Task: estimate the r2SCAN+rVV10 result for the reaction InMe3 → InMe2* + Me* (InMe3 = trimethylindium) on amorphous HfO2 with 6.7 OH per nm² (1.19 nm² cell) (remark: one patch of a glass that a learned potential made; the saddle may be that of another motion).
Answer: In–O separation at the saddle point for the bond that forms 2.31 Å, C–Hf separation at the saddle point for the bond that forms 2.51 Å, d_TS(In–C) of the bond cleaved in the reaction 2.43 Å and lower bound on the saddle-point imaginary frequency 25 cm-1

Task: estimate the r2SCAN+rVV10 result for the reaction O-InMe2* + H2O → O-InMe(OH)* + CH4 (co-reactant's ligand exchange; following O-H* + InMe3 → O-InMe2* + CH4; the grafted In is bonded to one O and one OH of the surface) on α-cristobalite SiO2(101) with single silanols (one OH per surface Si) at 4.9 per nm² (1.63 nm² surface cell).
Answer: TS distance between the In and O atoms that become bonded 2.30 Å, TS distance between the H and O atoms that become bonded 1.59 Å, TS distance between the H and C atoms that become bonded 1.34 Å, transition-state interatomic distance of the O–H bond broken in the reaction, smaller of two values 1.00 Å, R(O-H) in the transition-state geometry, longer of the two bonds broken 1.31 Å and TS bond length of the In–C bond that is cleaved 2.36 Å